Calculated properties

According to HSE06, Sc3CoPb3Ge2 (P-62m) has a formation energy of -0.3 eV per atom. According to GGA-PBEsol, ErOH (F-43m) has a formation energy of -2.1 eV per atom. According to TM, Li₂AgTaSeS₃ (Cc, No. 9) (remark: doubtful: it includes the strain energy of another functional's geometry) has a formation energy of -0.8 eV per atom. At the WC level, scandium niobate (ScNbO₄) (I4₁/amd, No. 141) (remark: doubtful: it includes the strain energy of another functional's geometry) shows a formation energy of -3.0 eV per atom. According to LAK, KBi₂NbO₆ (R3, No. 146) (remark: doubtful: it includes the strain energy of another functional's geometry) has a formation energy of -2.0 eV per atom. At the WC level, CaLaAuSSe₂ (Cmcm, No. 63) shows a formation energy of -1.6 eV per atom. According to LDA, Nb3Ir2 (P4/mmm) (remark: doubtful: it includes the strain energy of another functional's geometry) has a formation energy of -0.4 eV per atom. At the HSE06+D3(BJ) level, TaNb₂MoS₈ (Pmm2, No. 25) (remark: doubtful: it includes the strain energy of another functional's geometry) shows a formation energy of -1.2 eV per atom. At the r²SCAN level, TiCoCuZn (F4̄3m, No. 216) shows a formation energy of -0.2 eV per atom. According to SCAN+rVV10, HfZrS₂Se₂ (Cm, No. 8) (remark: doubtful: it includes the strain energy of another functional's geometry) has a formation energy of -1.7 eV per atom. At the PET-OMat-S (machine-learned potential) level, TiPdNi₂Ge₂ (P4mm, No. 99) shows a formation energy of -0.5 eV per atom. At the GGA-PBEsol level, KLaSn₂O₆ (P4/mmm, No. 123) shows a formation energy of -2.2 eV per atom. According to r²SCAN, VMo₂ (P2₁/m, No. 11) has a formation energy of -0.1 eV per atom. According to LDA, BaNb₅O₈ (P4/m, No. 83) (remark: doubtful: it includes the strain energy of another functional's geometry) has a formation energy of -2.9 eV per atom. At the LDA level, La₂PdCuO₆ (R3̄, No. 148) (remark: doubtful: it includes the strain energy of another functional's geometry) shows a formation energy of -2.4 eV per atom. According to r²SCAN-L, BaAl₄O₇ (C2/c, No. 15) (remark: doubtful: it includes the strain energy of another functional's geometry) has a formation energy of -3.2 eV per atom. According to GGA-PBEsol, TaNbN2 (Cm) has a formation energy of -0.9 eV per atom. According to GGA-PBEsol, HfZr₂Zn₃ (I4/mmm, No. 139) (I4/mmm order with 56% unlike pairs) has a formation energy of -0.3 eV per atom. According to HSE06, UAuC₂ (P4/nmm, No. 129) (remark: doubtful) has a formation energy of 0.2 eV per atom. At the GGA-PBEsol level, HgCdZn5O7 (R3m) shows a formation energy of -1.2 eV per atom. According to r²SCAN, ScCo₂Ga (Cmcm, No. 63) (remark: doubtful: it includes the strain energy of another functional's geometry) has a formation energy of -0.2 eV per atom. At the MS-PBEl level, NbRh₄Al (F4̄3m, No. 216) shows a formation energy of -0.3 eV per atom. According to HSE06, RbMgInTe₂ (Cmme, No. 67) (remark: doubtful: it includes the strain energy of another functional's geometry) has a formation energy of -0.7 eV per atom. At the GGA-PBEsol level, Hg₂STe (R3m, No. 160) shows a formation energy of -0.1 eV per atom.